## AlInZn (P4/nmm, tetragonal)
HSE06 results
density of states within about 0.2 eV of the Fermi energy: 0.307 states/eV per atom
G_VRH: 16.46 GPa
polycrystalline Young's modulus (Hill): 44.48 GPa
elastic constant C11: 56.59 GPa
elastic constant C12: 36.63 GPa
elastic constant C13: 48.41 GPa

## ZrTiPd (P4/nmm), +0.8% biaxial strain in the (001) plane
rev-vdW-DF2 results
density of states within about 0.2 eV of the Fermi energy: 0.806 states/eV per atom
E_strained − E_unstrained: 0.573 meV/atom
direction-averaged in-plane stress σip (positive for tension): 0.936 GPa

## AlNi2Er2 (Immm, orthorhombic)
HSE06 results
density of states within about 0.2 eV of the Fermi energy: 0.462 states/eV per atom
spin polarization around the Fermi energy: -0.18 %
maximum local spin moment: 3.027 μ_B

## CuCa2B (R3m, rhombohedral)
r²SCAN results
density of states within about 0.2 eV of the Fermi energy: 0.636 states/eV per atom
ħω_p (directional average): 3.633 eV
ħω_p,ab: 4.165 eV
Drude plasma frequency for light polarized along c: 2.216 eV
direction-averaged ρλ: 19.56 10⁻¹⁶ Ω m²
basal-plane ρλ: 15.92 10⁻¹⁶ Ω m²

## RbNaCdF6 (P312)
optPBE-vdW results
remark: doubtful: a missing or small moment may come from starting with too little spin, or none
density of states within about 0.2 eV of the Fermi energy: 1.248 states/eV per atom

## Al2Mo (Cmmm, orthorhombic), same cell size and shape as TaAl2
r²SCAN results
density of states within about 0.2 eV of the Fermi energy: 0.715 states/eV per atom

## CoZn3N (P4/mmm, tetragonal), -2% [001] uniaxial strain
SCAN+rVV10 results
density of states within about 0.2 eV of the Fermi energy: 0.249 states/eV per atom
spin polarization around the Fermi energy: -6.91 %
maximum local spin moment: 0.798 μ_B
E_strained − E_unstrained: 4.198 meV/atom
uniaxial stress (tension positive): -5.509 GPa

## L12 TiPd3 (Pm-3m), -1% biaxial strain in the (001) plane
r²SCAN results
density of states within about 0.2 eV of the Fermi energy: 0.492 states/eV per atom
average vF: 2.307 10⁵ m/s
E_strained − E_unstrained: 2.523 meV/atom
direction-averaged in-plane stress σip (positive for tension): -2.888 GPa